Computed values

| crystal | symmetry | case | functional | remark | surface energy [J/m2] |
|---|---|---|---|---|---|
| RhSbO4(010) surface | P2_1/c, monoclinic | 4.6 Å film | MS-PBEl | doubtful: it includes the strain energy of another functional's geometry | 1.00 |
| HgIn4P4S(11-20) surface | R3m, rhombohedral | 8.3 Å film | DFT (LDA) | doubtful: it includes the strain energy of another functional's geometry | 0.67 |
| WMoC2(100) surface | Imm2, orthorhombic | 4.3 Å film | r2SCAN+rVV10 | - | 4.21 |
| Au2AgZn | R-3m | (11-20) surface, 13.1 Å film | DFT-r2SCAN | - | 1.02 |